Calculated properties

| compound | system | functional | remark | result |
|---|---|---|---|---|
| clean (111) surface of aluminum | surface Al atom (bonded to 9 Al, and to Pt of the adsorbate; level with the adsorbate-free surface's top heavy atom) beside reacted Pt(MeCp)Me3 (split into C3H9Pt (on Al) and C6H7 (on Al)), adsorption density 0.91 nm⁻² | r2SCAN on r2SCAN+rVV10 geometries | other products may be lower | Bader atomic charge q(Al) in the electronic ground state 0.65 e; Bader atomic charge q(Al) in the core-hole final state, hole charge counted -1.01 e |
| quartz-type germanium(IV) oxide | Al_{Ge}-Si_{Ge} complex, charge -1, atom: Al with 4 O at 1.74 to 1.75 Å, part of the defect | r2SCAN | - | ground-state q_Bader(Al) 2.50 e |
| bare a-Al₂O₃ surface | surface Al atom (bonded to 3 O, and to Cl of the adsorbate; 0.2 Å below the adsorbate-free surface's top heavy atom) beside reacted ZrCl4 (split into Cl3Zr (on Al and O) and Cl (on Al)), adsorption density 0.90 nm⁻² | r2SCAN on r2SCAN+rVV10 geometries | one small patch, and a learned potential made the glass; other products may be lower | Bader atomic charge q(Al) in the electronic ground state 2.46 e; Bader atomic charge q(Al) in the core-hole final state, hole charge counted 2.86 e |
| monoclinic zirconium(IV) oxide | Al_{Zr}-Al_{Zr} complex, charge -2, atom: Al with 5 O at 1.85 to 2.00 Å, part of the defect | r2SCAN | - | ground-state q_Bader(Al) 2.51 e |